DFT results

Q: What does MACE-MPA-0 (machine-learned potential) give for BaMgZn5P2 [P4/mmm, #123]?
A: The formation energy is -0.31 eV/atom.

Task: estimate the vdW-DF result for CsKO8BrCl [R3m, #160].
Answer: formation energy -0.54 eV/atom

Task: estimate the r²SCAN result for Ti4GaAlN2 [P-6m2, #187].
Answer: formation energy -1.33 eV/atom

Q: What does HSE give for Ru2Si [Fm-3m, #225] (remark: doubtful: it includes the strain energy of another functional's geometry)?
A: The formation energy is -0.14 eV/atom.

Q: What does DFT-LDA give for Sr2In6Ge [P-3m1, #164]?
A: The formation energy is -0.35 eV/atom.

Q: What does r2SCAN+SOC give for Zr2AgAuZn4 [Amm2, #38] (remark: doubtful: it includes the strain energy of another functional's geometry)?
A: The formation energy is -0.32 eV/atom.

Task: estimate the DFT-LDA result for YScGaN3 [Imm2, #44] (remark: doubtful: it includes the strain energy of another functional's geometry).
Answer: formation energy -1.45 eV/atom

Q: What does GGA-PBEsol give for LaHf [Pm-3m, #221]?
A: The formation energy is 0.35 eV/atom.

Task: estimate the GGA-PBEsol result for PdNiIn2 [P3m1, #156].
Answer: formation energy 0.07 eV/atom

Q: What does r2SCAN-L give for NbPt [R-3m, #166]?
A: The formation energy is -0.33 eV/atom.

Q: What does r²SCAN give for CoNiIr [P3m1] (remark: doubtful: it includes the strain energy of another functional's geometry)?
A: The formation energy is 0.06 eV/atom.

Q: What does MS-PBEl give for WNbV2C3 [R3m] (remark: doubtful: it includes the strain energy of another functional's geometry)?
A: The formation energy is -0.34 eV/atom.

Task: estimate the r2SCAN+D3(BJ)-ATM result for SrIn [Pm-3m].
Answer: formation energy -0.54 eV/atom

Q: What does r²SCAN give for Hf6AlGaN [F-43m, #216]?
A: The formation energy is -0.61 eV/atom.

Task: estimate the r²SCAN result for CsCl-type InSe [Pm-3m].
Answer: formation energy -0.25 eV/atom
As measured, InSe (rhombohedral, R3m) has a formation enthalpy of -118 kJ/mol (298 K).

Q: What does HSE give for Zr2CrAu [P4/mmm, #123] (remark: doubtful: it includes the strain energy of another functional's geometry)?
A: The formation energy is 0.01 eV/atom.

Q: What does WC give for YPd [Cmcm, #63] (remark: doubtful: it includes the strain energy of another functional's geometry)?
A: The formation energy is -0.90 eV/atom.
Measurements on YPd (phase not stated) find a formation enthalpy of -190 kJ/mol (298 K, high temperature calorimetry).

Q: What does SevenNet-0+D3(BJ) (machine-learned potential) give for Rb2CdGeSe4 [C2, #5] (remark: doubtful: it relaxed to a cell whose proportions differ from the given one's by over 8%)?
A: The formation energy is -0.78 eV/atom.

Q: What does RPA@r2SCAN give for SrPdP [P6_3/mmc, #194] (remark: doubtful: it includes the strain energy of another functional's geometry)?
A: The formation energy is -1.05 eV/atom.

Task: estimate the r²SCAN result for Hf4Te5S [C2/m, #12].
Answer: formation energy -1.02 eV/atom

Task: estimate the PET-OMat-S (machine-learned potential) result for Sn2Te [C2/m, #12].
Answer: formation energy -0.12 eV/atom

Q: What does r²SCAN give for MgGe2 [R-3m, #166]?
A: The formation energy is -0.05 eV/atom.

Task: estimate the optB88-vdW result for Sc3Sb2Te [C2/m, #12] (ordered variant in C2/m) (remark: doubtful: it includes the strain energy of another functional's geometry).
Answer: formation energy -1.10 eV/atom

Task: estimate the r2SCAN+rVV10 result for V3Al [P6_3/mmc, #194].
Answer: formation energy -0.09 eV/atom

Q: What does r²SCAN give for In3Ga5Sb5As3 [Pmm2]?
A: The formation energy is -0.27 eV/atom.

Task: estimate the DFT-LDA result for La4Au3Li [Pmm2] (remark: doubtful: it includes the strain energy of another functional's geometry).
Answer: formation energy -0.55 eV/atom

Q: What does r²SCAN give for PtSnMoS6 [P3m1, #156] (remark: doubtful: it includes the strain energy of another functional's geometry)?
A: The formation energy is -0.49 eV/atom.

Q: What does r2SCAN+D3(BJ) give for Zr2NbMoS8 [Imm2]?
A: The formation energy is -1.36 eV/atom.

Q: What does SevenNet-0 (machine-learned potential) give for HZn2PSe5 [P-1, #2] (remark: doubtful: it relaxed to a cell whose proportions differ from the given one's by over 8%)?
A: The formation energy is -0.30 eV/atom.

Q: What does BEEF-vdW give for NbCrN [P4/nmm]?
A: The formation energy is -0.73 eV/atom.

Q: What does r²SCAN give for YInN2 [C2/m]?
A: The formation energy is -0.99 eV/atom.

Q: What does r2SCAN+rVV10 give for Sb4O3 [R-3m, #166]?
A: The formation energy is -0.54 eV/atom.